Computed values

- Nb2WMoO8 (space group Cmmm): PBEsol (remark: doubtful) average volume per atom 11.3 A^3/atom